First-principles data

Task: estimate the rVV10 result for C16H28CuN2O2 (C2/c) (-2.25% biaxial strain in the (100) plane) (remark: doubtful).
Answer: hole mass (harmonic mean over directions) 5.705 m_e

Task: estimate the DFT (LDA) result for Cd6 S1 Se2 Te3 (Pm, monoclinic) (remark: doubtful: the gap is so narrow that the bands may be inverted).
Answer: hole mass (harmonic mean over directions) 0.090 m_e

Task: estimate the MS1 result for the thallium mercury fluoride TlHgF3 (Pm-3m, cubic) (remark: doubtful).
Answer: hole mass (harmonic mean over directions) 0.830 m_e

Task: estimate the DFT (LDA) result for Ga7AlTeSe7 (P3m1).
Answer: hole mass (harmonic mean over directions) 0.267 m_e

Task: estimate the DFT (LDA) result for C1 O2 (P4_2/mnm, tetragonal) (remark: doubtful).
Answer: hole mass (harmonic mean over directions) 2.708 m_e

Task: estimate the MS2 result for a 2D sheet of tin sulfide SnS2.
Answer: hole mass (harmonic mean over directions) 0.480 m_e

Task: estimate the DFT-r2SCAN result for AgAlSnS4 (C2) (on the lattice of AgAlGeS4).
Answer: hole mass (harmonic mean over directions) 1.731 m_e

Q: What does GLLB-SC give for Mg2 Se5 Te1 Zn4 (Cm, monoclinic)?
A: The hole mass (harmonic mean over directions) is 0.394 m_e.

Q: What does EV93 give for Al5 As4 In2 P3 (R3m, rhombohedral)?
A: The hole mass (harmonic mean over directions) is 0.314 m_e.

Q: What does LAK give for the sodium niobium oxide NaNbO2 (P-6m2, hexagonal)?
A: The hole mass (harmonic mean over directions) is 0.784 m_e.

Task: estimate the DFT (LDA) result for the potassium palladium telluride K2PdTe2 (Cmc2_1, orthorhombic).
Answer: hole mass (harmonic mean over directions) 1.500 m_e

Q: What does DFT-r2SCAN give for the indium gallium arsenide In4GaAs5 (I-4, tetragonal) (remark: doubtful: the gap is so narrow that the bands may be inverted)?
A: The hole mass (harmonic mean over directions) is 0.042 m_e.

Q: What does r²SCAN+D4 give for C20H10N2 (P-1, triclinic) (at p = 4.5 GPa) (remark: doubtful)?
A: The hole mass (harmonic mean over directions) is 2.129 m_e.

Q: What does DFT-r2SCAN give for Al2 Mg3 O8 Si1 (Cm, monoclinic) (under biaxial strain of +1% in the (010) plane)?
A: The hole mass (harmonic mean over directions) is 3.456 m_e, the energy relative to the unstrained cell is 1.585 meV/atom and the mean in-plane stress, positive in tension is 2.876 GPa.

Q: What does DFT-HSE06 give for ZrGeO4 (I41/a) (remark: doubtful)?
A: The hole mass (harmonic mean over directions) is 1.435 m_e.

Q: What does DFT-PBEsol give for the rubidium yttrium thallium selenide RbY2TlSe4 (P-6m2, hexagonal) (under biaxial strain of -1% in the (11-20) plane)?
A: The hole mass (harmonic mean over directions) is 0.573 m_e, the energy relative to the unstrained cell is 1.512 meV/atom and the mean in-plane stress, positive in tension is -0.815 GPa.

Task: estimate the mTASK result for ScSeS (P-1) (remark: doubtful).
Answer: hole mass (harmonic mean over directions) 0.348 m_e

Task: estimate the r²SCAN+rVV10 result for ScSiGeTaO8 (I-4m2) (+1.6% biaxial strain in the (001) plane).
Answer: hole mass (harmonic mean over directions) 2.640 m_e

Q: What does DFT-PBEsol give for Al1 As3 Ga4 P2 (Imm2, orthorhombic) (under biaxial strain of +2.4% in the (010) plane)?
A: The hole mass (harmonic mean over directions) is 0.133 m_e, the median energy of the optical transitions is 4.001 eV, the energy relative to the unstrained cell is 12.01 meV/atom and the mean in-plane stress, positive in tension is 3.699 GPa.

Q: What does r²SCAN+D3(BJ) give for C1 Cl1 N1 (Pmmn, orthorhombic) (remark: doubtful)?
A: The hole mass (harmonic mean over directions) is 4.475 m_e.

Q: What does r²SCAN+D3(BJ) give for C7H8N4Te (P21) (remark: doubtful)?
A: The hole mass (harmonic mean over directions) is 4.861 m_e.

Task: estimate the DFT-r2SCAN result for the potassium zinc cobalt hydride KZnCoH6 (P312, trigonal).
Answer: hole mass (harmonic mean over directions) 1.984 m_e, shear modulus (Hill average) 20.80 GPa, Young's modulus (Hill average) 53.47 GPa, elastic constant C11 101.9 GPa and elastic constant C12 37.67 GPa

Task: estimate the rVV10 result for C8H6N2O2S4 (P-1, triclinic) (at p = 6 GPa).
Answer: hole mass (harmonic mean over directions) 0.327 m_e

Task: estimate the DFT-r2SCAN result for Ag2 Cd1 Ge1 S1 Te3 (Cm, monoclinic) (ordered, space group Cm, 50% unlike pairs).
Answer: hole mass (harmonic mean over directions) 0.245 m_e and energy relative to the P1 order with 67% unlike pairs 4.912 meV/atom